Simulation summary

With PBEsol+DMFT at 600 K with a fixed double counting, we obtain for Mn2CN [P-6m2] (double counting: fixed, bands: pbesol, kelvin: 600) a magnetic-ion character at the poorer band edge in DMFT, set to 0 if gapless or if a wide band determines the gap of 0.00 % and a mean long-time local moment on manganese in dynamical mean-field theory of 0.61 Bohr magnetons.
Calculations on LuNi3H [Pm-3m] (double counting: fixed, bands: r2scan, kelvin: 600) with r2SCAN+DMFT at 600 K with a fixed double counting yield a magnetic-ion character at the poorer band edge in DMFT, set to 0 if gapless or if a wide band determines the gap of 0.00 %.
With PBEsol+DMFT at 600 K with a fixed double counting, we obtain for Ni2FeSe3 [Pmmn] (double counting: fixed, kelvin: 600) a magnetic-ion character at the poorer band edge in DMFT, set to 0 if gapless or if a wide band determines the gap of 0.00 %.
With r2SCAN+DMFT at 600 K with a fixed double counting, we obtain for Y6MnTe2 [P-62m] (double counting: fixed, bands: r2scan, kelvin: 600) a magnetic-ion character at the poorer band edge in DMFT, set to 0 if gapless or if a wide band determines the gap of 0.00 %.
Calculations on ScCoPdIn [F-43m] (double counting: fixed, bands: r2scan, kelvin: 600) with r2SCAN+DMFT at 600 K with a fixed double counting yield a magnetic-ion character at the poorer band edge in DMFT, set to 0 if gapless or if a wide band determines the gap of 0.00 %.
With PBEsol+DMFT at 600 K with U = 6 eV, J = 0.45 eV and a fixed double counting, we obtain for V2CrC2 [I4/mmm] (u: 6.0, j: 0.45, double counting: fixed, bands: pbesol, kelvin: 600) a magnetic-ion character at the poorer band edge in DMFT, set to 0 if gapless or if a wide band determines the gap of 0.00 %.
With PBEsol+DMFT at 600 K, we obtain for ZrVO3 [R3c] (double counting: following, bands: pbesol, kelvin: 600) a magnetic-ion character at the poorer band edge in DMFT, set to 0 if gapless or if a wide band determines the gap of 32 %.
Calculations on Co3Se4 (tricobalt tetraselenide) [P-31m] (double counting: fixed, bands: r2scan, kelvin: 600) with r2SCAN+DMFT at 600 K with a fixed double counting yield a magnetic-ion character at the poorer band edge in DMFT, set to 0 if gapless or if a wide band determines the gap of 0.00 %.